Calculated properties

Q: What does r2SCAN+rVV10 give for the band of the symmetric C-H stretch of CH3 bonded to Ge (one mode per cell) at the reacting site after the step SiH3CH3(g) → SiH3* + CH3* (at neighbouring atoms of two dimers in one row (bare Ge and bare Ge)) on otherwise H-covered Si(001)-2×1 (2.4 nm² cell) (remark: the product may have lower forms)?
A: The harmonic wavenumber is 3030 cm-1, the anharmonic wavenumber (Morse estimate) is 2902 cm-1 and the harmonic wavenumber with D in place of H is 2170 cm-1.

Q: What does RPBE at r2SCAN's lattice give for Mg incorporated on the Si sublattice in β-Si3N4 in P63/m, hexagonal (charge 0, Cs symmetry, local vibrational mode: the highest of 6, mostly of atoms other than the defect's Mg) (remark: may lie within the host's longitudinal optical band)?
A: The harmonic wavenumber is 1163 cm-1.

Task: estimate the PBEsol result for the band of the antisymmetric C-H stretch of CH2 bonded to C and Si (mixed with the antisymmetric C-H stretch of CH2 bonded to two C; one mode per cell) at the reacting site after the step O-H* + Si(nPr)(OMe)3 → O-Si(nPr)(OMe)2* + MeOH on a-SiO2 with 4.1 surface OH sites per nm² (1.5 nm² supercell) (remark: such values missed their lab check in r2SCAN+rVV10; one small patch, and a learned potential made the glass; the product may have lower forms).
Answer: harmonic wavenumber 2968 cm-1

Task: estimate the ωB97X-D3(BJ) result for gaseous GeHBr2 (name: dibromogermyl radical).
Answer: harmonic wavenumber (mode 1 of 6 in ascending order) 95 cm-1, harmonic wavenumber (mode 2 of 6 in ascending order) 302 cm-1, harmonic wavenumber (mode 3 of 6 in ascending order) 333 cm-1, harmonic wavenumber (mode 4 of 6 in ascending order) 572 cm-1, harmonic wavenumber (mode 5 of 6 in ascending order) 653 cm-1 and harmonic wavenumber (mode 6 of 6 in ascending order) 2083 cm-1

Q: What does r2SCAN+rVV10 give for the band of the Hf-Cl stretch of Cl bonded to Hf (the lower in wavenumber of 2 such; one mode per cell) at the reacting site after the step O-H* + HfCl4 → O-HfCl3* + HCl on Ge(100)-(2×1) with coadsorbed OH and H (one pair per dimer, all OH along one edge of the dimer row) (1.3 nm² supercell) (remark: the product may have lower forms)?
A: The harmonic wavenumber is 306 cm-1 and the harmonic wavenumber with D in place of H is 304 cm-1.

Q: What does RPBE at r2SCAN's lattice give for As incorporated on the N sublattice next to an interstitial H atom in GaN (charge -1, Cs symmetry, local vibrational mode: the highest of 3, mainly a stretch of Ga-H)?
A: The harmonic wavenumber is 1802 cm-1.

Task: estimate the r2SCAN+rVV10 result for a loss peak (mostly the O-H stretch of OH bonded to three Zn) in the infrared difference spectrum (after less before, reacting groups only, field normal to the surface, 20 cm-1 line width) of the step O-H* + MoO2Cl2 → O-MoO2Cl* + HCl on hydroxylated wurtzite ZnO(0001), with 5.6 bridging OH per nm² (1.1 nm² cell) (remark: such values missed their lab check in r2SCAN+rVV10; the slab has an unscreened polarization field; the product may have lower forms).
Answer: harmonic wavenumber 3804 cm-1

Q: What does PBEsol at r2SCAN's lattice give for an interstitial H atom in zircon-type HfSiO4 (charge +1, C1 symmetry, local vibrational mode: the 2nd highest of 4, a bend or wag of H across its bond to O)?
A: The harmonic wavenumber is 1231 cm-1.

Task: estimate the HSE06 at r2SCAN's lattice result for interstitial H in 4H-SiC in P63mc (4H polytype, charge -1, C3v symmetry, local vibrational mode: the 2nd highest of 2, 2-fold degenerate).
Answer: harmonic wavenumber (96-site cell, one k-point) 1462 cm-1

Task: estimate the HSE06 at r2SCAN's lattice result for Mg incorporated on the Zn sublattice next to an O self-interstitial in InGaZnO4 in P2/m, monoclinic (Ga and Zn ordered in rows, charge +2, C1 symmetry, local vibrational mode: the only one) (remark: its lab check passed, but had no case like this).
Answer: harmonic wavenumber 979 cm-1

Q: What does PBEsol at r2SCAN's lattice give for F incorporated on the O sublattice next to an interstitial H atom in α-Al2O3 in R-3c, rhombohedral (charge 0, C1 symmetry, local vibrational mode: the 3rd highest of 3)?
A: The harmonic wavenumber (80-site cell, one k-point) is 981 cm-1.

Q: What does ωB97X-D3(BJ) give for gaseous RuF(CO)⁺ (triplet, cation of: carbonylfluororuthenium) (remark: a ground state's spin is unsure)?
A: The harmonic wavenumber (mode 1 of 6 in ascending order) is 145 cm-1, the harmonic wavenumber (mode 2 of 6 in ascending order) is 377 cm-1, the harmonic wavenumber (mode 3 of 6 in ascending order) is 437 cm-1, the harmonic wavenumber (mode 4 of 6 in ascending order) is 446 cm-1, the harmonic wavenumber (mode 5 of 6 in ascending order) is 732 cm-1 and the harmonic wavenumber (mode 6 of 6 in ascending order) is 2288 cm-1.